Calculated properties

compound; space group; case; functional; remark; result; measured
W2MoS6; P-6m2; -; HSE06+D3(BJ); doubtful: it includes the strain energy of another functional's geometry; formation enthalpy -1.01 eV/atom; -
cubic ordered Mg0.25Hg0.75S; P-43m; -; HSE; -; bulk modulus K 59 GPa; -
tetragonal BaSr2Ca3; P4/mmm; biaxially strained by -1% in the (100) plane; HSE; -; "electronic DOS in a window of about ±0.2 eV centered on the Fermi energy 1.132 states/eV per atom; elastic strain energy -0.125 meV per atom; average in-plane stress (tensile positive) 0.001 GPa"; -
Zr4Co3NiSi4; I-42m; +1% biaxial strain in the (001) plane; GGA-PBEsol; -; volume 16.1 Å³/atom; -
hexagonal RaIrNiSe6; P-6m2; -; r²SCAN; -; "mean distance to the closest neighbouring atom 2.549 Å; average distance from the Ni site to its 6 nearest neighbors 2.398 Å"; -
rhombohedral ordered GaSe0.5S0.5; R3m; biaxially strained by +2% in the (0001) plane; r2SCAN+D3(BJ); doubtful; "lattice parameter c 23.38 Å; strain perpendicular to the (0001) plane -1.068 %"; -
trigonal Ba2CdBr6; P-31m; -; HSEsol; -; theoretical direct band gap 4.204 eV; -
H2Cd2O3; P-3m1; -; LDA; -; "second-order elastic constant C33 122.6 GPa; second-order elastic constant C44 2.35 GPa; Poisson's ratio (Voigt–Reuss–Hill average) 0.409"; -
CoPtZnO4; Imma; -; GGA-PBEsol; doubtful; lattice parameter c 8.713 Å; -
monoclinic Sn4GeSiC2; Pm; under 4 GPa pressure; PET-MAD-S 1.6 (machine-learned potential); -; volume 20.9 Å³/atom; -
rhombohedral CaSc2FeO6; R-3; -; mTASK; -; "electronic DOS in a window of about ±0.2 eV centered on the Fermi energy 0.456 states/eV per atom; spin polarization near the Fermi level 100 %; maximum atom-resolved spin moment 3.673 Bohr magnetons"; -
γ-manganous sulfide; P63mc; ferromagnetic alignment; PBEsol+SOC; -; "maximum atom-resolved spin moment 4.283 Bohr magnetons; maximum on-site orbital magnetic moment (absolute value) 0.004 Bohr magnetons"; MnS (wurtzite, P63mc): ordered moment = 5 μB (for Mn)